Calculated properties

| Compound | Space group | Case | Functional | Remark | ω_max(Γ) [cm-1] |
|---|---|---|---|---|---|
| AgAlS₂ | C2/c, monoclinic | - | DFT (r2SCAN) | without LO-TO splitting | 507 |
| SrGeSn₂O₆ | Imm2, orthorhombic | - | DFT (PBEsol) | without LO-TO splitting | 718 |
| Cu₂In | Fd3̄m, cubic | - | DFT (r2SCAN) | without LO-TO splitting | 295 |
| ordered Hf₀.₅Ti₀.₅Ru | Fm3̄m, cubic | +2.4% (001) biaxial strain | DFT (r2SCAN) | without LO-TO splitting | 240 |
| CuGaW2O6 | R3 | - | DFT (r2SCAN) | without LO-TO splitting | 670 |
| MnRhTe | F4̄3m, cubic | - | DFT (PBEsol) | without LO-TO splitting | 207 |
| TaSn₃S₅Se₃ | Pm, monoclinic | in the VSn₃S₅Se₃ lattice | rVV10 | without LO-TO splitting | 346 |
| MgSiS3 | R-3 | - | HSE06+D3 | without LO-TO splitting | 483 |
| Hg₄ZnSe₄Te | Imm2, orthorhombic | - | Stillinger-Weber (force field) | without LO-TO splitting | 298 |
| TiPt₃In₂ | P4/mmm, tetragonal | - | DFT (PBEsol) | without LO-TO splitting | 246 |
| ordered Cd₀.₅Hg₀.₅Te | Pmm2, orthorhombic | - | DFT (r2SCAN) | without LO-TO splitting | 154 |
| CdI2-type ZrTe₂ | - | under uniaxial strain of +4.5% in the [11̄00] direction, other dimensions fixed | DFT-LDA | without LO-TO splitting | 212 |